First-principles data

Crystal & Symmetry & Case & Theory & Remark & Result \\
\hline
YCaO$_4$ & Cm & - & r2SCAN & - & density of states within about 0.2 eV of the Fermi level 0.879 states/eV per atom \\
Cu$_3$CoMo$_4$Nb$_4$Ti$_4$ & P-43m & - & HSE06 & - & density of states within about 0.4 eV of the Fermi level 0.632 states/eV per atom; spin polarisation near the Fermi level 7.77 %; largest spin moment on one atom 1.771 μB \\
Ti2MoAl5 & P4/mmm & Zr substituting for Ti (site 2 of 2), 1 in 8 & PBEsol & - & substitution energy 0.09 eV \\
Rb$_4$CsBr$_5$ & Immm & Sr$_{Rb}$ (site 2 of 2), 1 in every 12 substituted & r2SCAN & - & theoretical widest gap near the Fermi level 4.680 eV; theoretical gap between filled and empty levels 0.000 eV \\
Al$_4$Ni$_2$PtCo & P4mm & (1 1 0)-oriented surface, 4.1 Å thick layer & PET-OMat-S (machine-learned potential) & - & surface energy 1.61 J/m2 \\
NiMg$_5$ & P4/mmm & (1 1 0)-oriented surface, 4.4 Å thick layer & MVS & - & theoretical band gap 0.00 eV \\
La$_3$Sr$_3$Na$_3$O$_2$F$_{16}$ & P1 & middle dopant–dopant configuration & HISS & - & theoretical gap between filled and empty levels 4.938 eV; net spin moment of the cell 2 μB; largest spin moment on one atom 0.918 μB \\
Ti2TaRu6Al3 & P-3m1 & neutral Ru vacancy (next to 4 Al, 3 Ta and 1 Ti), 36-atom cell, from the pure elements & vdW-DF-cx & doubtful: it includes the strain energy of another functional's geometry & formation energy 2.59 eV \\